DFT results

compound	space group	case	functional	remark	result
HfTi2C	No. 65	neutral oxygen interstitial, 36-atom cell, from the pure elements	SevenNet-0 (machine-learned potential)	-	formation energy -4.69 eV
TaWN	No. 156	(11-20) surface plane, 4.6 Å film	PET-OMAD-S (machine-learned potential)	-	E_surf 2.72 J/m^2
CoAl2	No. 225	-	LDA (VWN)	-	density of states within about 0.4 eV of the Fermi energy 0.591 states/eV per atom
Cd4ZnSSe4	No. 160	(11-20) surface plane, 4.2 Å film	DFT-HSE06	-	valence band maximum below the vacuum level 6.38 eV
Ca3MgS2O2	No. 65	-	DFT-PBEsol	-	transverse elastic wave velocity in the polycrystal 4.245 km/s; Debye temperature from elastic constants 537.7 K
SrAg2Te2	P-3m1	(11-20) surface, 11.6 Å film	HISS	-	EA 2.81 eV
TiMo2W3PtAl	No. 1	-	EAM (force field)	-	transverse elastic wave velocity in the polycrystal 2.803 km/s; Debye temperature from elastic constants 366.5 K
ScTiNi	No. 189	vanadium-for-titanium substitution, 1 in 9	DFT-HSE06	doubtful: the cells may be in different spin or electronic states, so their differences needn't come from the stated change	density of states within about 0.4 eV of the Fermi energy 0.439 states/eV per atom
Ca2Ni4PAs3	No. 21	silicon-for-arsenic substitution (4-fold site), 1 in 9	r2SCAN+SOC	-	density of states within about 0.4 eV of the Fermi energy 0.547 states/eV per atom
NaAg2TlSe2	No. 164	(11-20) surface plane, 4.5 Å film	DFT-HSE06	-	EA 2.68 eV
LaInO3	No. 194	(10-10) surface plane, 13.2 Å film	DFT-PBEsol	-	EA 3.43 eV
CdIn2O4	No. 141	bismuth-for-cadmium substitution, 1 in 4	BLYP	doubtful: it includes the strain energy of another functional's geometry	substitutional energy 0.86 eV
Pd8AgTe2	No. 12	(110) surface plane, 7.8 Å film	DFT-HSE06	-	computed E_gap 0.00 eV
InClBr2	No. 5	ultrathin sheet, 3 layers	DFT-r2SCAN	-	EA 4.23 eV
Ca3Mg2Ag	No. 12	neutral hydrogen interstitial, 36-atom cell	DFT-PBEsol	-	density of states within about 0.4 eV of the Fermi energy 0.740 states/eV per atom
PtNiZn3	No. 15	(001) surface plane, 8.6 Å film	DFT (LDA)	doubtful: it includes the strain energy of another functional's geometry	E_surf 1.57 J/m^2
Ba2MgZn3Al4	P-4m2	neutral Al vacancy (site 1 of 3), 30-atom cell	DFT-r2SCAN	-	density of states within about 0.4 eV of the Fermi energy 0.513 states/eV per atom
rock-salt YS	No. 225	(001) surface plane, 13.6 Å film	r2SCAN+SOC	-	density of states within about 0.2 eV of the Fermi energy 0.385 states/eV per atom
SrIr4Ga2Ge4	No. 121	(001) surface plane, 8.9 Å film	DFT (LDA)	doubtful: it includes the strain energy of another functional's geometry	E_surf 2.00 J/m^2
NaBaNb2O6	No. 123	-	DFT-PBEsol	-	density of states within about 0.4 eV of the Fermi energy 0.176 states/eV per atom; G_Hill 105.2 GPa; Young's modulus (Voigt–Reuss–Hill average) 266.3 GPa; stiffness matrix element C11 324.5 GPa; stiffness matrix element C12 154.8 GPa; stiffness matrix element C13 90.57 GPa
TiMo2Pt	P42/mmc	neutral Ti vacancy, 32-atom cell	DFT-r2SCAN	-	density of states within about 0.4 eV of the Fermi energy 1.042 states/eV per atom
WSi	P4/nmm	Bi substituting for Si, 1 in 16	DFT-HSE06	-	substitutional energy 4.16 eV
NbMo3S7Se	No. 8	neutral missing molybdenum atom (next to 5 S and 1 Se), 24-atom cell, from the pure elements	rVV10	doubtful: the cell, or its vacuum, may be too small for this result	formation energy 5.31 eV
Ta2WMoC4	No. 156	-	MACE-MPA-0 (machine-learned potential)	-	ΔEf -0.17 eV per atom